DFT results

PBEsol predicts that Sr2Li2MgO2Se2 (space group I4/mmm) has a calculated Eg^dir of 3.038 eV.
HSE06 predicts that Cs2K2ZnP2 (space group R-3m) (-0.75% biaxial strain in the (11-20) plane) has a calculated Eg^dir of 1.925 eV.
B3LYP+SOC gives ZnIn2SiP4 (space group I-42m) a calculated Eg^dir of 2.245 eV.
HSE06+D3(BJ) gives RuSe2 (space group C2/m, No. 12) (remark: doubtful: the gap is so narrow that the bands may be crossed or inverted) a calculated Eg^dir of 0.422 eV.
rVV10 predicts that CaCsSCl (space group R3m) (on the lattice of CaTlSCl) has a calculated Eg^dir of 3.119 eV.
HISS gives Ga3AlN2P2 (space group Cmm2, No. 35) a calculated Eg^dir of 0.881 eV.
DSH predicts that AgC2N3 (space group Cmcm) has a calculated Eg^dir of 6.178 eV.
HSE06 gives Ba2AuSb (space group Fm-3m, No. 225) ((001) in-plane biaxial strain of +1.5%) a calculated Eg^dir of 1.356 eV.
LDA predicts that K2NaLiZn2Se4 (space group C222, No. 21) has a calculated Eg^dir of 1.512 eV.
r2SCAN0 gives Sc2InN3 (space group P-3m1, No. 164) a calculated Eg^dir of 4.347 eV.
mTASK predicts that Rb2LiInF6 (space group Fm-3m, No. 225) has a calculated Eg^dir of 8.686 eV.
PBEsol gives Ba2AlTaO6 (space group Fm-3m, No. 225) (under uniaxial strain of +1.5% in the [001] direction, other dimensions fixed) a calculated Eg^dir of 3.539 eV.
PBEsol gives Pb3ZnS4 (space group P4/mmm, No. 123) (remark: doubtful: the gap is so narrow that the bands may be crossed or inverted) a calculated Eg^dir of 0.081 eV.
DD-r2SCANH+SOC gives Cd4HgS4Te (space group Imm2) (-1% biaxial strain in the (001) plane) a calculated Eg^dir of 1.149 eV.
rev-vdW-DF2 predicts that SiC (space group P-6m2, No. 187) has a calculated Eg^dir of 1.825 eV. In the lab, SiC (cubic, F-43m) shows a smallest direct gap of 6.0 eV (300 K).
HSE06 gives CaMgTe2 (space group R-3m, No. 166) (-3.6% biaxial (0001) strain at constant perpendicular cell length) a calculated Eg^dir of 3.293 eV.
r²SCAN gives LiBiOSe (space group P4/nmm) (-2.25% biaxial strain in the (001) plane) a calculated Eg^dir of 2.046 eV.
evGW0@r2SCAN predicts that LiH4WNS4 (space group I-4, No. 82) has a calculated Eg^dir of 4.084 eV.
HSE06 predicts that Rb2AgAlCl6 (space group Fm-3m, No. 225) has a calculated Eg^dir of 3.733 eV.
HSE06 predicts that BeOsGe (space group I4mm, No. 107) has a calculated Eg^dir of 2.234 eV.
HISS gives TlScF6 (space group R-3, No. 148) (at p = 5 GPa) a calculated Eg^dir of 7.616 eV.
AM05 gives delafossite AgAlO2 (space group R-3m) (-1.5% biaxial strain in the (10-10) plane) a calculated Eg^dir of 2.772 eV.
r²SCAN gives ullmannite-type IrBiS a calculated Eg^dir of 1.369 eV.
GW (G0W0 from HSE06) gives Li3BiSe3S (space group Cm, No. 8) a calculated Eg^dir of 2.335 eV.
HSE06 gives CsLiH2 (space group R3m) a calculated Eg^dir of 3.608 eV.
HSE12s predicts that ordered Si0.5Ge0.25Sn0.25 (space group Cm, No. 8) (-0.5% [010] uniaxial strain) has a calculated Eg^dir of 0.571 eV.
vdW-DF-cx gives ordered In0.5Al0.5N (space group P3m1, No. 156) (+1.5% [0001] uniaxial strain) a calculated Eg^dir of 0.955 eV. Measurements on In0.5Al0.5N (alloy, wurtzite, P63mc) find an optical gap of 2.56 eV (film, sputtered on sapphire, degenerate n-type 10^20-10^21 cm-3, Burstein-Moss shifted).
HSE06 gives MgCd3S2Se2 (space group R3m, No. 160) a calculated Eg^dir of 1.830 eV.
HSE06 predicts that ScIn5N6 (space group P-4m2, No. 115) has a calculated Eg^dir of 1.101 eV.
HSE06 gives wurtzite AlAs (+1.2% [0001] uniaxial strain) a calculated Eg^dir of 2.635 eV. In experiments on unstrained AlAs (F-43m), the smallest direct gap is 3.0 eV (300 K).
HSE06 predicts that In2Ga5P4As3 (space group Cm) has a calculated Eg^dir of 1.453 eV and a direction-averaged hole mass mh (harmonic mean) of 0.198 mₑ.
r2SCANh gives In2AlGaSe6 (space group P1, No. 1) (at p = 4 GPa) a calculated Eg^dir of 2.085 eV.